Computed values

Calculations on WO3 (P4/nmm) with DFT (r2SCAN) yield a density of 6.91 g/cm³, an energy above competing phases of 9 meV/atom and a cohesive energy of 6.41 eV/atom. In the lab, WO3 (P21/c) shows a cohesive energy of 2439.8 kJ/mol (enthalpy of atomisation at 298.15 K). In the lab, WO3 (monoclinic, P21/c) shows a density of 7.2 g/cm³.